First-principles data

Crystal, Symmetry, System, Theory, Remark, Result
amorphous Ga-Zn oxide (Ga:Zn = 2:1), -, "Ga atom (with a share of the trapped electrons; neighbours O at 1.90, 1.90 and 1.92 Å; nearest metal Ga at 2.46 Å; 3.9 Å from the defect) at an O vacancy holding one H (charge -1; as H on metal; the missing O was bonded to 2 Ga and 1 Zn; nearest metals Ga at 1.6 Å, Zn at 1.8 Å, Ga at 3.1 Å, Zn at 3.4 Å and Ga at 3.5 Å)", LAK on r2SCAN geometries, such values missed their lab check; a learned potential made the glass; metals trap two of the electrons, nuclear quadrupole coupling constant C_Q of ⁷¹Ga 19.2 MHz; electric field gradient asymmetry parameter 0.86
adsorbed CHC(C)N on Co/Si-terminated CoSi₂(110), -, -, r2SCAN+rVV10//rev-vdW-DF2, the same calculation in rev-vdW-DF2 missed its lab check, E_f [CH₄(g)/NH₃(g)/H₂(g) reference] 4.40 eV
calcium oxide (CaO), "Fm3̄m, No. 225", "under (001)[110] shear, all other stress components relaxed", r²SCAN, -, shortest interatomic distance d(Ca–O) at the highest stress for pairs that were neighbours before straining 2.36 Å; d_max(Ca–O) at peak stress over pairs that are neighbors at zero strain 2.54 Å
AlN(101̄0) with full OH coverage of the surface Al sites and full H coverage of the surface N sites (one per site), -, "reaction O-H* + WF6 → O-WF5* + HF (first ligand exchange), lateral cell area of 0.93 nm²", r2SCAN+rVV10, -, interatomic distance of the newly created W-O bond in the reaction product 1.81 Å
the reactant complex of the gas-phase protolysis Ta(CH3)3Cl2 + CH3OH → Ta(CH3O)(CH3)3Cl + HCl, -, singlet, ωB97X-D3(BJ), -, H–Cl distance (bond formed in the reaction) 3.28 Å; Mayer bond order (MBO) of the H–Cl bond created during the reaction 0.00
transition structure for gas-phase silyl-group transfer between W(CH₃)₆ and Si₂H₆ to form W(SiH₃)(CH₃)₅ and SiH₃CH₃, -, on the singlet potential energy surface, ωB97X-D3(BJ), -, C–Si Mayer bond order (longer extra bond linking the reactants) 0.14; q_Hirshfeld (first reactant fragment) 0.09 e
"c-BN:Mg (F-43m) with Mg_B on 1.56% of B sites, 1.3×10²¹ cm⁻³", -, "periodically doped with neutral impurities, r2SCAN cell parameters from before doping, excluding SOC", LAK on r2SCAN geometries, not checked against measurements; its carriers are neither clearly free nor bound, net magnetisation per impurity atom 0.98 μB; site-projected magnetic moment of Mg 0.03 μB; magnetic moment on the nearest neighbors of Mg 0.37 μB
diamond cubic Si, Fd-3m, "Pt on Si's site next to interstitial O, net spin 1 μB at charge +1 and 0 μB at charge 0", DD-r2SCAN, such values missed their lab check, "structural relaxation energy of the q = +1 state from the atomic positions of the q = 0 state 0.10 eV; Huang–Rhys factor S for relaxation in charge state +1 from the geometry of charge state 0 5.5; effective mode energy in charge state +1, one-dimensional +1/0 configuration coordinate 19 meV; structural relaxation energy of the q = 0 state from the atomic positions of the q = +1 state 0.12 eV; Huang–Rhys factor S for relaxation in charge state 0 from the geometry of charge state +1 6.2; effective mode energy in charge state 0, one-dimensional +1/0 configuration coordinate 20 meV"
regular Si-O bond near the SiO₂/Si(001) interface, -, "0.7 Å into the amorphous SiO2 from interface 1, total charge 0, reaction: among the atoms of Si-O + HCl, a step that breaks Cl-H and forms Si-Cl and O-H", HSE, one path at one site in one model; not checked against measurements, "energy difference between final and initial states, E_f − Ei 1.48 eV"
amorphous InGaZnO4, -, "reaction Zn-O + NH3 → Zn-NH2 + H-O of one molecule with one Zn-O bond, at one 2.01 Å bond picked as typical, with the attacked Zn bonded to 4 O, and the leaving O to 2 Zn and 2 In at angles of 107°, 118° and 127° to the bond", PBE0-D3(BJ) on r2SCAN+rVV10 geometries, a learned potential made the glass, calculated Γ-point band gap of the cell before the molecule is introduced 3.42 eV; calculated Γ–Γ gap of the periodic cell at the reactant-complex geometry 3.31 eV
W-site Lu in free-standing 2H-WSe₂ single layer, -, -, HSE, not checked against measurements, "formation energy for charge state q = 0, with μ_Lu from hexagonal close-packed Lu and μ_W from body-centered cubic W 0.06 eV"
Al(CH₃)₃ adsorbed on an aluminum-terminated Al₃Ti(110) slab precovered with 8.6 bromine atoms per nm², -, lateral cell area: 1.4 nm², RPBE//rev-vdW-DF2, the same calculation in rev-vdW-DF2 missed its lab check on clean surfaces; the surface itself rearranges; the layer rearranges into a lower form than its reference; an adsorbed state may be short-lived; it may split as it lands; the layer has a lower arrangement that the search missed; may include a further rebuilding of the surface, adsorbate binding energy (negative = attractive) 0.17 eV
TiO₂ in the rutile structure with 4 P in place of Ti and 1 vacant Ti site for every 16 formula units, -, "lowest in energy of the configurations sampled, zero-stress P1 structure, undistorted rutile axes a ≤ b, monodomain at 0 K with strain held fixed", DFT-LDA, "the same calculation in r2SCAN+rVV10 missed its lab check; the rutile cell can't hold a distortion that may lower it; the cell is polar, so this may be a frozen ferroelectric's response; undoped rutile TiO2 comes out much too soft", min. principal dielectric constant (static) 20.6; middle eigenvalue of the static dielectric tensor 31.8; maximum principal static relative permittivity 45.1
"hydroxylated monoclinic HfO2(-111), with 2.3 terminal OH and 2.3 bridging OH per nm²", -, "band of the symmetric Hf-O stretch of OH bonded to two Hf (mixed with the bend of OH bonded to two Hf; Hf-O stretch of OH bonded to two Hf; 2 modes per cell) at the reacting site after the step O-H* + HfCl4 → O-HfCl3* + HCl, 1.3 nm² cell", rev-vdW-DF2, the product may have lower forms, mean internuclear distance r of the bonds taking part in the stretch 2.121 Å
clean InAs(110), -, "reaction Si (adatom) + In (top layer) → Si (top layer) + In (adatom) (incorporation of an adatom), 1.57 nm² cell", rev-vdW-DF2//r2SCAN+rVV10, not checked against measurements, ΔE_inc (negative if favourable) -1.23 eV
"MgZnO₂ (Pmc2₁) with F replacing 1.56% of the O atoms, a dopant density of 6.6×10²⁰ cm⁻³", -, "ordered alloy, periodic array of neutral dopants, site beside 2 Mg and 2 Zn, at the undoped r2SCAN lattice, site symmetry m, no spin-orbit coupling", LAK on r2SCAN geometries, "not checked against measurements; another form is close in energy, and other methods may prefer it", free electrons per dopant 1